According to r2SCAN, RbNaCoMnSe3 [Cmc21] has a crystallographic density Dx of 4.00 g cm⁻³, a decomposition energy (negative if stable) of 222 meV/atom, a cohesion energy of 3.26 eV per atom and a Fermi-level density of states of 0.36 per eV per atom. According to r2SCAN, Co4Al [I4/m] has an average volume per atom of 11.3 A^3/atom.